DFT results

- Sn2Fe5Si in Cmmm: HSE (remark: not the ground state) density of states within about 0.4 eV of the Fermi energy 0.367 states/eV per atom, near-EF spin polarization -32.16 %, largest local magnetic moment (spin contribution) 3.055 μB